When Al2AsSb (space group Cm) is calculated with GGA-PBEsol, the unit-cell parameter a is 7.732 angstrom, the b is 25.64 angstrom and the length of lattice vector c is 3.797 angstrom.
When a Zn atom occupying a Pd lattice site (Zn_Pd) (site 1 of 3) in monoclinic Pd3Ni5Ge4 (space group Pm) (substituted fraction x = 1/6) is calculated with HSE, the ΔE_sub is 0.75 eV.
We ran PET-OMat-S (machine-learned potential) on the (11-20) surface of rhombohedral MnFe3Ni (space group R3m) (t_film = 8.5 Å) and found that its E_surf is 2.49 J/m².
We ran DFT-LDA on the (010) surface of monoclinic Sc6GeSe2S3 (space group C2/m) (t_film = 11.2 Å) and found that its mean density of states in a window of roughly ±0.2 eV centred on E_F is 0.583 states/eV per atom.
When monoclinic Mn3Ir2Se8 (space group C2/m) is calculated with r²SCAN (remark: not the ground state), the mean density of states in a window of roughly ±0.4 eV centred on E_F is 0.280 states/eV per atom, the electron spin polarization in an energy window around E_F is 49.81 % and the max. atomic spin moment m_s is 4.494 μ_B.
We ran r²SCAN on TaNbCo (space group Fmmm) and found that its enthalpy of formation is -0.15 eV atom⁻¹.
We ran PET-OMat-S (machine-learned potential) on neutral C in an interstitial position (C_i) in tetragonal Sc3Ru2Au (space group P4/mmm) (pure-element reservoirs, 24-atom supercell) and found that its formation energy E_f is 0.49 eV.
When a thin film exposing the (100) face of MgRh2Zn2 (around 14 Å in thickness, indices relative to the ordered structure's axes, outermost Zn exchanged for Cd) is calculated with HSE, the mean density of states in a window of roughly ±0.2 eV centred on E_F is 0.283 states/eV per atom.
We ran PET-OMat-S (machine-learned potential) on a Hg atom occupying an In lattice site (Hg_In) in tetragonal Au5In (space group P4/mmm) (substituted fraction x = 1/4) and found that its ΔE_sub is 0.73 eV.
When a Cu atom occupying a Zn lattice site (Cu_Zn) (site 3 of 4) in monoclinic Cd3Zn4O7 (space group Cm) (substituted fraction x = 1/12) is calculated with DFT-LDA (remark: doubtful: it includes the strain energy of another functional's geometry), the ΔE_sub is 2.68 eV.
We ran HSE on the (11-20) surface of trigonal Ni3Au2CuSn6 (space group P-31m) (t_film = 7.0 Å) and found that its mean density of states in a window of roughly ±0.2 eV centred on E_F is 0.433 states/eV per atom.
We ran HSE on Na3AgAu2C6 (space group C2/m) and found that its enthalpy of formation is 0.27 eV atom⁻¹.